Simulation summary

DFT-HSE06 gives Sc2InGaN4 (space group Ima2) a mean atomic volume of 13.9 Å³/atom. DFT-PBEsol gives La3Fe2N6 (space group I4/mmm) a mean atomic volume of 13.0 Å³/atom. DFT-HSE06 predicts that PdRuHf2As2 (space group I-42d) has a density of 10.74 g/cm3, an avg. NN distance r_NN of 2.599 angstrom, an a of 6.057 angstrom, a c-axis length of 12.04 angstrom and an average of the 10 shortest interatomic distances from the As site of 2.860 angstrom. DFT-PBEsol gives Pt2CoMgB (space group P4/mmm) a ΔE_f of -0.39 eV per atom. r2SCAN+rVV10 gives Ag2PdY3 (space group P4/mmm) a density of electronic states g(E) within roughly 0.2 eV on either side of the Fermi level of 0.736 states/eV per atom. DFT-HSE06 gives TaYMgSrO6 (space group F-43m) a mean atomic volume of 12.2 Å³/atom. mBJ predicts that BiSrCs (space group P4/nmm) has a calculated lowest direct bandgap of 1.697 eV. GLLB-SC gives ZrAl4GeS10 (space group Amm2) (-1% biaxial strain parallel to (100)) (remark: doubtful) an electron effective mass of 1.08 m0. r2SCAN+D3(BJ) predicts that C6H18AlCl3N2 (space group Pnma) (+2% [100] uniaxial strain, lateral dimensions fixed) (remark: doubtful) has a harmonic mean of the directional hole effective masses of 3.159 m0. DFT-r2SCAN predicts that TiNi5 (space group C2/m) has a density of 8.526 g/cm3, an avg. NN distance r_NN of 2.469 angstrom, an a of 7.936 angstrom, a b-axis lattice constant of 3.530 angstrom, a c-axis length of 5.009 angstrom and a β (conventional cell) of 108.7 deg. WC gives Sn2GeSi5 (space group Ima2) (remark: doubtful: it includes the strain energy of another functional's geometry) an energy relative to the Amm2 ordering of 7.483 meV atom⁻¹. PET-OMat-S (machine-learned potential) gives In2Sn2Ag3Cu3 (space group Pm) a ΔE_f of 0.04 eV per atom. LDA (VWN) predicts that KNbO3 (space group P4mm) (+5.4% shear strain between [110] and [001]) has a calculated band gap E_g of 2.00 eV. DFT-PBEsol gives AlNiCo2 (space group Fm-3m) (+1.6% uniaxial strain parallel to [111]) a net spin moment of 0.60 Bohr magnetons per atom. PET-OMat-S (machine-learned potential) gives AuMnSc2C (space group P4/mmm) (remark: not the ground state) a lowest zone-center optical phonon frequency (negative if imaginary) of 83.82 1/cm. DFT-r2SCAN predicts that IrCa2O4 (space group I4/mmm) has a ΔE_f of -2.13 eV per atom. DFT-HSE06 predicts that Pt2PdCo3 (space group Amm2) (constrained to the Co3PdNi2 lattice) has a net spin moment of 1.16 Bohr magnetons per atom. DFT (LDA) predicts that VNi7 (space group P-6m2) has a ΔE_f of -0.12 eV per atom. DFT (LDA) gives BiZrSc (space group I4/mmm) (-3% biaxial strain parallel to (110)) a density of electronic states g(E) within roughly 0.2 eV on either side of the Fermi level of 1.060 states/eV per atom. AM05 predicts that Al2In2As3Sb (space group Fmm2) (constrained to the In2Ga2As3Sb lattice) has a calculated lowest direct bandgap of 0.456 eV. DFT-PBEsol gives Cu4Ag2Al9 (space group C2/m) (+1.5% uniaxial strain along [010]) a density of electronic states g(E) within roughly 0.4 eV on either side of the Fermi level of 0.324 states/eV per atom, a strain energy of 1.243 meV atom⁻¹ and a uniaxial tensile stress (negative in compression) of 1.444 GPa. r2SCAN+D3(BJ) gives silicon(IV) sulfide (SiS2) (space group C2/m) a ΔE_f of -0.59 eV per atom. As measured, SiS2 (Ibam) has a formation enthalpy of -250.6 kJ/mol, or -0.8658 eV/atom (298 K). MACE-MPA-0 (machine-learned potential) gives AgLa2LiO2Te2 (space group P-4m2) a Voigt–Reuss–Hill shear modulus of 26.64 GPa, a VRH Young's modulus of 69.24 GPa, a c11 of 108.8 GPa, a c12 of 37.40 GPa, a c13 of 39.54 GPa and a c33 of 74.70 GPa. r2SCAN+rVV10 predicts that a two-dimensional crystal of InC12 (remark: doubtful) has a vacuum work function of 3.54 eV. vdW-DF-cx predicts that rokühnite (H4FeO2Cl2) (+3% uniaxial strain parallel to [001]) (remark: doubtful) has a strain energy of 1.223 meV atom⁻¹. DFT-HSE06 gives Bi2Yb4O (space group I4/mmm) an optical absorption threshold at 10 per micron of 2.129 eV, a 589 nm reflectivity of 32.69 %, a refractive index n (λ = 589 nm) of 3.614, an extinction coefficient at 589 nm of 0.433, a refractive index n (λ = 193 nm) of 1.624 and an extinction coefficient at 193 nm of 1.783. r2SCAN+SOC predicts that a two-dimensional crystal of ReMoSe4 (-0.5% uniaxial strain along the shortest lattice vector) has a vacuum work function of 4.45 eV. r2SCAN+D3(BJ) predicts that W3TaS5Se3 (space group Cm) has a shortest bond length from S to its first coordination sphere of 2.402 angstrom and a largest S–ligand distance in the first coordination shell of 2.454 angstrom. DFT-r2SCAN predicts that Ga2Ca5As4 (space group Cmce) has a density of 3.280 g/cm3, an avg. NN distance r_NN of 2.699 angstrom, an a of 5.748 angstrom, a b-axis lattice constant of 13.43 angstrom, a c-axis length of 16.77 angstrom and an average first-shell bond length around the As site of 2.570 angstrom. DFT (LDA) predicts that Ag3TeSe3Br (space group R3m) (remark: doubtful: it includes the strain energy of another functional's geometry) has a ΔE_f of -0.07 eV per atom. DFT (LDA) gives Os2FeZrB2 (space group Cmmm) (spiral order, spins rotating in 120° steps) (remark: doubtful) a relative energy ΔE (FM start = 0) of 39.25 meV per Fe atom. PET-OMat-S (machine-learned potential) predicts that PbPd7P2 (space group I4/mmm) has a ΔE_f of -0.44 eV per atom.